surface reaction HCOOH(ad) → HCOO(ad) + H(ad) on ethylbenzene-modified Mo(110) (1.7 molecules nm⁻²), 1.75 nm² cell, PhEt: ethylbenzene | rev-vdW-DF2 (remark: the search may have missed a lower arrangement of the layer) | O-H distance in the transition state (breaking bond): 1.26 Å | magnitude of the transition state's imaginary frequency (rigid slab): 1317 cm-1 | net Bader charge on the adsorbate in the transition state: -1.25 e | zero-point correction to the forward barrier: -0.18 eV
CH<sub>3</sub>OH* → CH<sub>3</sub>O* + H* on EtCp-precovered Ru(0001) (1.3 EtCp/nm²), slab area 1.59 × 10⁻¹⁴ cm² per cell | rev-vdW-DF2 | O-H distance in the transition state (breaking bond): 1.41 Å | magnitude of the transition state's imaginary frequency (rigid slab): 1115 cm-1 | net Bader charge on the adsorbate in the transition state: -0.39 e | zero-point correction to the forward barrier: -0.23 eV